| Crystal | Case | Method | Remark | Ionization energy [eV] |
|---|---|---|---|---|
| Ge2 S5 Sb1 Sc1 | two-dimensional (2D) nanosheet | RPBE | doubtful | 6.3 |
| Bi1 Sb1 Te3 | two-dimensional (2D) nanosheet | r2SCAN meta-GGA | doubtful | 5.4 |